DFT results

Measurements on BiPO4 (P21/c) find a formation enthalpy of -1173 kJ/mol (monoclinic).
Q: What does PBE+D3(BJ) give for monazite-type bismuth(III) phosphate (remark: doubtful: it includes the strain energy of another functional's geometry)?
A: The formation energy is -2.0 eV atom⁻¹.

Task: estimate the r2SCAN result for InB2AlP4 [Amm2] (+2% uniaxial strain along [001]).
Answer: hole conductivity effective mass (directional harmonic mean) 0.293 m_e, E$_{strain}$ 3.862 meV atom⁻¹ and uniaxial normal stress (compression negative) 3.775 GPa